DFT results

When the ionizing collision of an electron with a free GaCl3(PH3) molecule producing GaCl2(PH3) + Cl⁺ + 2e is calculated with B2GP-PLYP-D3(BJ)//ωB97X-D3(BJ) (remark: not checked against measurements), the reaction threshold energy from thermochemistry at 0 K is 17.25 eV.

When the gas-phase ion-pair formation e⁻ + ZrCl3 → ZrCl2⁺ + Cl⁻ + e⁻ is calculated with PBE0-D3(BJ)//ωB97X-D3(BJ) (remark: not checked against measurements), the reaction threshold energy from thermochemistry at 0 K is 8.92 eV.

When the gas-phase dissociative electron attachment e⁻ + WO2(NMe2) → WO(NMe2)⁻ + O is calculated with ωB97M-V//ωB97X-D3(BJ) (remark: not checked against measurements; a ground state's spin is unsure), the reaction threshold energy from thermochemistry at 0 K is 6.20 eV.

We ran PBE0-D3(BJ)//ωB97X-D3(BJ) on the gas-phase dissociative ionization e⁻ + SbPhCl2 → SbCl2⁺ + Ph + 2 e⁻ (remark: not checked against measurements) and found that its reaction threshold energy from thermochemistry at 0 K is 11.18 eV.

When the gas-phase dissociative electron attachment e⁻ + SiMe2(nBu) → SiMe(nBu)⁻ + CH3 is calculated with r2SCAN-D4//ωB97X-D3(BJ) (remark: not checked against measurements), the reaction threshold energy from thermochemistry at 0 K is 2.10 eV.

When electron-impact ion-pair formation from gas-phase SiCl(OSiH3) giving Si(OSiH3)⁺ and Cl⁻ is calculated with CCSD(T)//ωB97X-D3(BJ) (remark: not checked against measurements), the reaction threshold energy from thermochemistry at 0 K is 7.33 eV.

When the gas-phase dissociative ionization e⁻ + AlH2(vinyl) → AlH2 + C2H3⁺ + 2 e⁻ is calculated with PBE0-D3(BJ)//ωB97X-D3(BJ) (remark: not checked against measurements), the reaction threshold energy from thermochemistry at 0 K is 12.42 eV.

When the gas-phase ion-pair formation e⁻ + Ru(allyl)Br(CO)3 → Ru(allyl)Br(CO)2⁻ + CO⁺ + e⁻ is calculated with B2GP-PLYP-D3(BJ)//ωB97X-D3(BJ) (remark: not checked against measurements), the reaction threshold energy from thermochemistry at 0 K is 13.57 eV.